Calculated properties

At the r2SCAN+rVV10 level, Zr(NEtMe)4 adsorbed on α-quartz SiO2(0001) with 9.7 geminal silanols per nm² (0.70 intact molecules per nm²) (remark: this method missed its lab check; at best metastable, as a reacted form is lower in r2SCAN+rVV10) shows a binding energy to the surface (negative if bound) of -0.84 eV.